[DFT-PBEsol] IrCu2Sn (space group R3m), at 2.5 GPa: cell volume per atom = 14.0 Å3/atom
[r²SCAN+rVV10] FeNbTe3 (space group P21/m), spins alternating (010) planes: DOS near E_F (about ±0.2 eV) = 0.315 states/eV per atom, maximum atom-resolved spin moment = 2.635 μB
[PBE+D3(BJ)] Au7Cu3 (space group C2), +3% biaxial strain in the (100) plane, other dimensions held (remark: doubtful: the k-mesh, or the interpolation on it, may be too coarse): DOS near E_F (about ±0.2 eV) = 0.344 states/eV per atom
[DFT-HSE06] YSc2InN4 (space group P2/m): computed band gap = 1.87 eV
[SevenNet-0 (machine-learned potential)] titanium(II) telluride (space group Fm-3m) (remark: not the ground state): total energy with respect to the NiAs structure type = 153.0 meV per atom
[DFT (LDA)] ZrSnS2Se2 (space group P3m1): computed band gap = 0.44 eV
[DFT-PBE] HfNbSi4 (space group F222): calculated density = 6.894 g cm⁻³, average distance from each atom to its closest neighbor = 2.598 Å, unit cell dimension a = 4.944 Å, unit cell dimension b = 8.499 Å, cell length c = 8.797 Å, average Nb-site bond length (10 nearest neighbors) = 2.768 Å
[DFT-PBE] BaCuHfO4 (space group I4mm) (remark: doubtful: it includes the strain energy of another functional's geometry): E_form = -2.25 eV/atom
[PET-OMat-S (machine-learned potential)] Co2Pd2Mn (space group R3m): cell volume per atom = 13.4 Å3/atom
[HSE06@PBE] In2GaAlN4 (space group P3m1): computed band gap = 1.38 eV
[DFT (LDA)] ordered W0.5Mo0.5Te2 (space group P3m1): computed band gap = 0.67 eV
[PBE+U] Mg15Eu4Cu4Al (space group Cmmm): total magnetic moment per atom = 1.22 μ_B/atom
[MACE-MPA-0 (machine-learned potential)] InSc3O6 (space group R3): cell volume per atom = 12.3 Å3/atom
[DFT-PBEsol] CuPt-ordered Ga2PAs (space group R3m): cell volume per atom = 21.3 Å3/atom
[PET-OMat-S (machine-learned potential)] MgCu2ZrO4 (space group P-6m2) (remark: without LO-TO splitting): highest-frequency Γ mode without LO–TO splitting = 521 cm^-1
[HSEsol] Nb2S3Se, sheet, on the lattice of Mo2S3Se: computed band gap = 0.00 eV
[DFT-PBEsol] monoclinic cobalt monogermanide, -2.4% biaxial strain in the (001) plane, other dimensions held: average distance from each atom to its closest neighbor = 2.326 Å, d_min(Ge–first shell) = 2.306 Å, longest Ge bond length in the first coordination shell = 2.440 Å
[PBE+D3(BJ)] ordered W0.5Mo0.5Se2 (space group Pmma), -1% biaxial strain in the (100) plane: E_strained − E_unstrained = 3.089 meV per atom, mean in-plane normal stress in the tension-positive convention = -2.360 GPa
[PBE+D3(BJ)] hafnium disulphide (space group P-3m1), on the lattice of HfSe2: lowest ω_opt(Γ) (< 0 if imaginary) = 142.8 cm^-1
[DFT-r2SCAN] Hf2SnGeO8 (space group Immm), -0.5% biaxial strain in the (100) plane: cell volume per atom = 11.6 Å3/atom
[PBE+D3] InGaAl2N4 (space group I-4), at 5 GPa: cell volume per atom = 11.7 Å3/atom
[DFT-PBEsol] CdInAlO4 (space group R3m), -1.5% uniaxial strain along [0001]: cell volume per atom = 12.2 Å3/atom
[DFT-PBEsol] Ca2ZrTiO6 (space group P4/mmm): calculated density = 4.184 g cm⁻³, average distance from each atom to its closest neighbor = 2.116 Å, unit cell dimension a = 5.597 Å, cell length c = 3.994 Å, average Ca-site bond length (12 nearest neighbors) = 2.808 Å
[DFT-r2SCAN] Y2PCl3 (space group P4/mmm), -1.5% biaxial strain in the (100) plane: DOS near E_F (about ±0.2 eV) = 0.164 states/eV per atom